* Sr₂CeUO₆ [P2₁/c, no. 14]: r2SCAN+U electric field gradient Vzz at Sr -6.00 ×10²¹ V/m², EFG asymmetry parameter η at the Sr site 0.51, magnitude of the Sr quadrupole coupling constant 44.3 MHz, highest Sr NQR frequency 7.22 MHz
* Mn₅Pd₆Ge [C2/m, no. 12]: DFT-r2SCAN electric field gradient Vzz at Ge -0.87 ×10²¹ V/m², EFG asymmetry parameter η at the Ge site 0.43, magnitude of the Ge quadrupole coupling constant 4.13 MHz, highest Ge NQR frequency 0.678 MHz
* La₂MgNi₃Ge₄ [P-4m2, no. 115]: DFT-r2SCAN electric field gradient Vzz at La 5.99 ×10²¹ V/m², EFG asymmetry parameter η at the La site 0.15, magnitude of the La quadrupole coupling constant 29.8 MHz, highest La NQR frequency 6.38 MHz, electric field gradient Vzz at Mg -0.49 ×10²¹ V/m², EFG asymmetry parameter η at the Mg site 0.00
* Pd8Sn2B [Immm]: DFT-r2SCAN electric field gradient Vzz at Sn -4.71 ×10²¹ V/m², EFG asymmetry parameter η at the Sn site 0.60, electric field gradient Vzz at B 1.64 ×10²¹ V/m², EFG asymmetry parameter η at the B site 0.22, magnitude of the B quadrupole coupling constant 1.61 MHz, highest B NQR frequency 0.813 MHz
* TiBi₄ [Ibam, no. 72]: r2SCAN+rVV10 electric field gradient Vzz at Ti -4.51 ×10²¹ V/m², EFG asymmetry parameter η at the Ti site 0.31, magnitude of the Ti quadrupole coupling constant 26.9 MHz, highest Ti NQR frequency 5.72 MHz
* PbUO4 [Pbcm]: DFT-r2SCAN electric field gradient Vzz at Pb -14.6 ×10²¹ V/m², EFG asymmetry parameter η at the Pb site 0.95, electric field gradient Vzz at U 45.0 ×10²¹ V/m², EFG asymmetry parameter η at the U site 0.09
* BaTh(PO4)2 [C2/c]: DFT-r2SCAN electric field gradient Vzz at Ba -7.51 ×10²¹ V/m², EFG asymmetry parameter η at the Ba site 0.36, magnitude of the Ba quadrupole coupling constant 42.8 MHz, highest Ba NQR frequency 21.9 MHz, electric field gradient Vzz at Th 30.2 ×10²¹ V/m², EFG asymmetry parameter η at the Th site 0.29
* Ag2TeO4 [Fddd]: DFT-r2SCAN electric field gradient Vzz at Ag 10.7 ×10²¹ V/m², EFG asymmetry parameter η at the Ag site 0.57, electric field gradient Vzz at Te -0.91 ×10²¹ V/m², EFG asymmetry parameter η at the Te site 0.95, electric field gradient Vzz at O 14.4 ×10²¹ V/m², EFG asymmetry parameter η at the O site 0.22